Calculated properties

We ran rev-vdW-DF2 on atomic I adsorbed on Ru(0001) precovered with 1.3 dmbd per nm² (1.59 nm² cell, dmbd: 2,3-dimethylbutadiene) (remark: this method missed its lab check on clean surfaces; the clean surface's cell may differ in width) and found that its ΔΔE_ads vs. clean surface (positive = weaker binding) is 0.11 eV.
When CH<sub>2</sub> on ethylbenzene-modified Mo(110) (1.7 ethylbenzene molecules nm⁻²) (1.75 nm² cell, PhEt: ethylbenzene) is calculated with RPBE//rev-vdW-DF2 (remark: the same calculation in rev-vdW-DF2 missed its lab check on clean surfaces; the search may have missed a lower arrangement of the layer; the clean surface's cell may differ in width), the ΔΔE_ads vs. clean surface (positive = weaker binding) is 0.10 eV.